Simulation summary

With DFT-r2SCAN, we obtain for a neutral Mo vacancy (site 1 of 2) in C6 Cr3 Mo2 W1 (P3m1, #156) (simulation box of 48 atoms) a density of states within about 0.4 eV of the Fermi level of 0.316 states/eV per atom.